First-principles data

Calculations on the (1 0 0) face of Fe3 Ni3 Pt1 [No. 107] (film 3.8 angstroms in thickness) with DFT-r2SCAN yield a mean distance to the closest neighbouring atom of 2.378 Å and a shortest nearest-neighbor distance of 2.245 Å. With DFT-r2SCAN, we obtain for the (101̄0) face of Ba1 Rh2 Sn1 [No. 194] (film 7.9 angstroms in thickness) a mean distance to the closest neighbouring atom of 2.689 Å, an extent of the slab's atomic coordinates along the surface normal of 6.707 Å and a shortest nearest-neighbor distance of 2.579 Å.